Within PBEsol, C15 Au₂Pb (+3.6% biaxial strain in the (110) plane) is found to have a strain-induced change in total energy of 19.98 meV/atom and a half-trace of the in-plane stress tensor (compression negative) of 3.987 GPa.
monoclinic ZrVSe₄ (space group Pc) (+0.8% biaxial strain in the (001) plane) was studied in SevenNet-l3i5 (machine-learned potential) (remark: doubtful: it relaxed to a cell whose proportions differ from the given one's by over 8%), where its strain-induced change in total energy equals 0.742 meV/atom and its half-trace of the in-plane stress tensor (compression negative) equals 0.686 GPa.
Within PET-MAD-S 1.6 (machine-learned potential), chalcopyrite-type LiPN₂ (-1.5% biaxial strain in the (001) plane, other dimensions held) is found to have a strain-induced change in total energy of 3.746 meV/atom and a half-trace of the in-plane stress tensor (compression negative) of -4.459 GPa.
Within GFN1-xTB (tight binding), Al3InAs4 (space group P-43m) (-0.5% uniaxial strain along [110]) is found to have a strain-induced change in total energy of 0.075 meV/atom and a uniaxial normal stress (compression negative) of -0.254 GPa.
Within PBEsol, cubic KNbO₃ (+1% biaxial strain in the (001) plane) is found to have a strain-induced change in total energy of 3.344 meV/atom and a half-trace of the in-plane stress tensor (compression negative) of 4.441 GPa.
monoclinic InAl₃NAs₃ (space group Cm) (+2% biaxial strain in the (001) plane) was studied in GFN1-xTB (tight binding), where its strain-induced change in total energy equals 3.306 meV/atom and its half-trace of the in-plane stress tensor (compression negative) equals 1.325 GPa.
Within rigid-ion Morse (force field), TiSiO4 (space group P2) (+3% shear strain between [100] and [001]) is found to have a strain-induced change in total energy of 1.091 meV/atom and a shear stress σs of 0.780 GPa.
hexagonal ZrTiVN (space group P-6m2) (-3% biaxial strain in the (0001) plane, other dimensions held) was studied in PET-OMAD-S (machine-learned potential), where its strain-induced change in total energy equals 31.76 meV/atom and its half-trace of the in-plane stress tensor (compression negative) equals -12.97 GPa.
Within vdW-DF-cx, tetragonal ordered K₀.₅Na₀.₅AlTe₂ (space group I422) (-1.5% uniaxial strain along [001]) is found to have a strain-induced change in total energy of 1.298 meV/atom and a uniaxial normal stress (compression negative) of -0.954 GPa.
SiO2 (space group Pna21) (+1.2% uniaxial strain along [010]) was studied in Vashishta (force field), where its strain-induced change in total energy equals 0.223 meV/atom and its uniaxial normal stress (compression negative) equals 0.405 GPa.
NaNO2 (space group Imm2) (-1.2% biaxial strain in the (100) plane) was studied in PBEsol, where its strain-induced change in total energy equals 1.068 meV/atom and its half-trace of the in-plane stress tensor (compression negative) equals -0.804 GPa.
Within LDA+U, orthorhombic ordered Cd₀.₅Zn₀.₅Se₀.₅S₀.₅ (space group Pmm2) (-2% biaxial strain in the (001) plane) is found to have a strain-induced change in total energy of 3.974 meV/atom and a half-trace of the in-plane stress tensor (compression negative) of -1.426 GPa.